DFT results

[PBEsol] Bi1 Na1 Sr1, (101̄0)-cut slab, approximately 7 Å thick, indexed in the unit cell of the ordered structure: ionisation energy = 3.16 eV
[r2SCAN] YTaO₄ (yttrium tantalate) (space group No. 109), (110) slab, t_film = 9.8 Å: ionisation energy = 7.38 eV
[HSE12] BeHg4Te5, (010) film, about 9 Å thick (on the ordered crystal's own axes): ionisation energy = 5.54 eV
[r2SCAN] Cu2 O5 Sr3(010) slab (space group No. 71), t_film = 5.9 Å: ionisation energy = 3.54 eV
[LDA] ordered Sn₀.₅Ge₀.₂₅Si₀.₂₅(010) slab (space group No. 6), film thickness: 6.4 Å, termination: H: ionisation energy = 4.98 eV
[HSE06] Ge2 Sn1(001) slab (space group No. 141), film thickness: 9.0 Å, termination: H: ionisation energy = 4.91 eV
[r2SCAN] Cd1 Hg2 Te5 Zn2(100) slab (space group No. 5), t_film = 5.0 Å: ionisation energy = 5.26 eV
[N12] Ca₂SiS₄ (calcium thiosilicate) (space group No. 70), (010) slab, t_film = 11.9 Å: ionisation energy = 5.75 eV
[r2SCAN] Mg2CdZnSe4 (space group P3m1), (11-20) surface, 8.3 Å film: ionisation energy = 6.19 eV
[PBEsol+D3(BJ)] zinc-blende aluminum arsenide(110) slab (space group No. 216), t_film = 12.1 Å: ionisation energy = 5.33 eV; vs expt.: AlAs (F-43m): ionisation energy 6 eV
[r2SCAN] Rb2MnHgCl6 (space group R-3), (11-20) surface, 10.9 Å film (remark: not the ground state): ionisation energy = 6.36 eV
[HSE06] Fe₂O₃ (iron(III) oxide), (100)-cut slab, ~10 Å thick, outermost Fe replaced by Al: ionisation energy = 6.15 eV
[HSE06] Li1 Na1 O4 Se1(100) slab (space group No. 82), t_film = 5.3 Å: ionisation energy = 7.82 eV
[r2SCAN] Pb2Sn2HgS5 (space group Cm), (010) surface, 8.3 Å film: ionisation energy = 4.77 eV
[TM] Ga1 In1 Te1(112̄0) slab (space group No. 156), t_film = 4.2 Å: ionisation energy = 4.27 eV
[HISS] ZrNbNO3 (space group P21), (100) surface, 10.0 Å film: ionisation energy = 8.44 eV